H_O (one H on an O site) in amorphous In-Ga-Zn oxide with In:Ga:Zn = 4:1:1, per-site values, averaged by HSE06 (relaxed in HSE06) (remark: a learned potential made the glass; not checked against measurements; the RPA puts such levels lower in energy; leaves out sites that trap nothing, so probably too deep for the whole film; some of its traps are shallow in r2SCAN, and may ionise in a larger cell) => (+/-) transition level below the conduction band -0.93 eV, CTL (+1/-1) depth from the CBM, including any downhill hop at each charge -1.00 eV
substitutional F on the O site in amorphous In-Zn-O (In:Zn = 1:5), at an O position whose bonds to Zn were 1.94, 1.94, 2.03 and 2.14 Å long before the defect was created by DFT-HSE06 (remark: a learned potential made the glass; not checked against measurements; one site in one model) => (+/-) transition level below the conduction band -0.79 eV